Simulation summary

formula, space group, case, functional, remark, result
ZrTaTe4 (zirconium tantalum telluride), P-3m1, "Br_Te center (next to 3 Zr), 25% Br-doped", LDA, -, electronic DOS in a window of about ±0.4 eV centered on the Fermi energy 0.505 states/eV per atom
AlB2-type HfB2, -, -, revPBE, -, electronic DOS in a window of about ±0.4 eV centered on the Fermi energy 0.091 states/eV per atom
Hf2Ti3N5 (hafnium titanium nitride), I4/mmm, "O_N center (next to 6 Ti), 10% O-doped", RPBE+U, -, electronic DOS in a window of about ±0.4 eV centered on the Fermi energy 0.376 states/eV per atom
CdMg4SeTe4, R-3m, -, PBEsol, -, electronic DOS in a window of about ±0.4 eV centered on the Fermi energy 0.137 states/eV per atom
TaNb3N4, P-6m2, "W substituting for Ta, 1 in 4", LAK, -, electronic DOS in a window of about ±0.4 eV centered on the Fermi energy 0.073 states/eV per atom
HfTiN (hafnium titanium nitride), Cmmm, "V_N (q = 0) center (next to 2 Hf and 4 Ti), 24-atom supercell", PBEsol, -, electronic DOS in a window of about ±0.4 eV centered on the Fermi energy 0.576 states/eV per atom
CoNiB (cobalt nickel boride), Ima2, "Mn_Co center, 25% Mn-doped", PBEsol, -, electronic DOS in a window of about ±0.4 eV centered on the Fermi energy 0.902 states/eV per atom; spin polarization near the Fermi level -18.64 %; net spin magnetic moment per cell 4.275 Bohr magnetons; largest local spin magnetic moment μ_spin 2.250 Bohr magnetons
C14 SrMg2, P63/mmc, -, PBEsol+D3(BJ), -, electronic DOS in a window of about ±0.4 eV centered on the Fermi energy 0.776 states/eV per atom
PdNiSi (palladium nickel silicide), P-62m, "Pt_Pd center, 11.1% Pt-doped", PBEsol, -, electronic DOS in a window of about ±0.4 eV centered on the Fermi energy 0.234 states/eV per atom
MgOsO3, R-3c, -, PBE, -, electronic DOS in a window of about ±0.4 eV centered on the Fermi energy 0.581 states/eV per atom; Hill-averaged shear modulus GH 62.13 GPa; VRH Young's modulus 168.9 GPa; c11 369.9 GPa; c12 215.4 GPa; c13 159.8 GPa
HfNbO4 (hafnium niobium oxide), P-4m2, -, LDA, doubtful, electronic DOS in a window of about ±0.4 eV centered on the Fermi energy 0.513 states/eV per atom
Ni3Cu3Sb2 (nickel copper antimonide), P-4m2, "Bi_Sb center (next to 8 Cu and 4 Ni), 1/8 substitution", LDA, -, electronic DOS in a window of about ±0.4 eV centered on the Fermi energy 0.547 states/eV per atom
Re3MoO12 (rhenium molybdenum oxide), P4/mmm, -, PBE, -, electronic DOS in a window of about ±0.4 eV centered on the Fermi energy 0.210 states/eV per atom
intermetallic Nb2CrCo3, P6_3/mmc, "Zn_Cr center, 25% Zn-doped", r²SCAN, -, electronic DOS in a window of about ±0.4 eV centered on the Fermi energy 1.126 states/eV per atom
NbW2MoSe8 (niobium tungsten molybdenum selenide), Pmm2, "Sb_Se center (next to 2 Nb and 1 W), 6.25% Sb-doped", GFN1-xTB (tight binding), "doubtful: the average over energy may be far from the value at the Fermi level itself, and can even change the other way", electronic DOS in a window of about ±0.4 eV centered on the Fermi energy 0.342 states/eV per atom
TaVN2, P-6m2, "neutral V vacancy, 36-atom cell", revTPSS, -, electronic DOS in a window of about ±0.4 eV centered on the Fermi energy 0.273 states/eV per atom
Nb3V2CN4, Amm2, "B_N center (site 2 of 4), 25% B-doped", r2SCAN+rVV10, -, electronic DOS in a window of about ±0.4 eV centered on the Fermi energy 0.513 states/eV per atom
Ta4CN2, I4/mmm, -, TPSS, -, electronic DOS in a window of about ±0.4 eV centered on the Fermi energy 0.420 states/eV per atom
intermetallic Ni4AuCuSn2, R-3m, "Cd_Sn center, 1/8 substitution", r²SCAN, -, electronic DOS in a window of about ±0.4 eV centered on the Fermi energy 0.545 states/eV per atom
CoNiSi4 (cobalt nickel silicide), Fddd, "O_i (q = 0) center, 24-atom supercell", PBE, -, electronic DOS in a window of about ±0.4 eV centered on the Fermi energy 0.196 states/eV per atom
NbMoN2 (niobium molybdenum nitride), P6_3/mmc, "C_N center, 1/16 substitution", PBE, -, electronic DOS in a window of about ±0.4 eV centered on the Fermi energy 0.327 states/eV per atom
TaMoPt4Si6 (tantalum molybdenum platinum silicide), Pm, "As_Si center (site 3 of 6), 1/12 substitution", SCAN, -, electronic DOS in a window of about ±0.4 eV centered on the Fermi energy 0.223 states/eV per atom
InMo7, Im-3m, -, PBE, -, electronic DOS in a window of about ±0.4 eV centered on the Fermi energy 0.912 states/eV per atom; Hill-averaged shear modulus GH 86.94 GPa; VRH Young's modulus 231.7 GPa; c11 309.8 GPa; c12 191.5 GPa; c44 112.5 GPa
B2 RuAl, Pm-3m, -, AM05, -, electronic DOS in a window of about ±0.4 eV centered on the Fermi energy 0.732 states/eV per atom
Pt8GeSi7, Pm, -, PBEsol, -, electronic DOS in a window of about ±0.4 eV centered on the Fermi energy 0.254 states/eV per atom
intermetallic TiNbRu2, Fm-3m, -, PBE, doubtful, electronic DOS in a window of about ±0.4 eV centered on the Fermi energy 0.843 states/eV per atom
PtNiSi2 (platinum nickel silicide), Pmn2_1, "(100) slab, thickness t = 6.9 Å", LDA, -, electronic DOS in a window of about ±0.4 eV centered on the Fermi energy 0.424 states/eV per atom
PdCoSi4 (palladium cobalt silicide), P4/mmm, "Au_Pd center, 1/4 substitution", PBE, -, electronic DOS in a window of about ±0.4 eV centered on the Fermi energy 0.234 states/eV per atom
InBi, P4/nmm, "Pb substituting for In, 1 in 16", rev-vdW-DF2, -, electronic DOS in a window of about ±0.4 eV centered on the Fermi energy 0.394 states/eV per atom
ScZr2CN2, P3m1, "Nb_Zr center (next to 3 C and 3 N), 12.5% Nb-doped", PBEsol, -, electronic DOS in a window of about ±0.4 eV centered on the Fermi energy 0.227 states/eV per atom
TiMoSi (titanium molybdenum silicide), Ima2, "Ta_Mo center, 25% Ta-doped", PBE, -, electronic DOS in a window of about ±0.4 eV centered on the Fermi energy 0.744 states/eV per atom
YTaSi2, Pmc21, "Hf substituting for Ta, 12.5% Hf", r²SCAN, -, electronic DOS in a window of about ±0.4 eV centered on the Fermi energy 0.310 states/eV per atom